First-principles data

Compound  System  Method  Remark  Ga 1s binding energy shift without final-state effects, relative to the Ga average in the defect-free film [eV]  Initial-state gallium 1s core-electron binding energy minus that of the same atom without the defect [eV]
reduced-density amorphous InGaZnO₄ (ρ = 5.24 g cm⁻³)  Ga atom (bonded to 5 O; 2.17 Å from the defect) at an O vacancy (charge 0; the missing O was bonded to 2 In and 1 Ga; nearest metals In at 1.7 Å, In at 1.8 Å, Ga at 2.2 Å, Ga at 2.9 Å and In at 3.4 Å)  r²SCAN  not checked against measurements; a learned potential made the glass; with the core hole its sign may differ  0.23  -0.36